Simulation summary

crystal  system  method  result
TS of the protolysis IrF₆(g) + (CH₃)₃CNH₂(g) → Ir((CH₃)₃CNH)F₅(g) + HF(g)  doublet PES  ωB97X-D3(BJ)  Ir-F distance (breaking bond) 2.28 Å; Ir-F Mayer bond order (breaking bond) 0.34; H-N distance (breaking bond) 1.35 Å; H-N Mayer bond order (breaking bond) 0.35; Ir-N distance (forming bond) 2.03 Å; Ir-N Mayer bond order (forming bond) 0.92
gaseous IrF6  -  PBE0-D3(BJ)  Ir-F distance (centre to ligand) 1.831 Å; intrinsic atomic orbital charge on the central Ir 2.49 e; Bader charge on the central Ir 2.88 e